Simulation summary

Within r2SCAN, LaHfTiOx glass (La:Hf:Ti = 55:28:17) (remark: a learned potential made the glass) is found to have a low-frequency dielectric constant of 23.9.

Within r2SCAN+rVV10, In-Ga-Sn-O glass (cation ratio In:Ga:Sn = 44:34:22) (remark: a learned potential made the glass) is found to have a dens. of 6.352 g/cm³, a Young's modulus of elasticity of 117 GPa, a mean cation coordination number of 5.39, a mean bond distance of 2.060 Å and a ΔE_form of -1.85 eV per atom.

Within r2SCAN with HSE06's shift, amorphous Al51Si25Zr24 oxide (remark: a learned potential made the glass) is found to have a computed Tauc band gap of 5.50 eV and a refractive index (633 nm) of 1.766.

Ge–As–Se glass (13 at.% Ge, 42 at.% As and 45 at.% Se) was studied in r2SCAN with HSE06's shift (remark: a learned potential made the glass), where its refractive index (1550 nm) equals 2.952.

Ge–Se glass (7 at.% Ge and 93 at.% Se) was studied in r2SCAN with HSE06's shift (remark: a learned potential made the glass), where its refractive index (1550 nm) equals 2.561.

amorphous As22In17S37Se24 was studied in r2SCAN (remark: a learned potential made the glass), where its low-frequency dielectric constant equals 14.3.

HfYAlSiOx glass (Hf:Y:Al:Si = 50:25:17:8) was studied in r2SCAN with HSE06's shift (remark: a learned potential made the glass), where its computed Tauc band gap equals 5.74 eV and its refractive index (633 nm) equals 1.956.

amorphous Zr77Ta16Ba7 oxide was studied in r2SCAN (remark: a learned potential made the glass), where its low-frequency dielectric constant equals 22.7.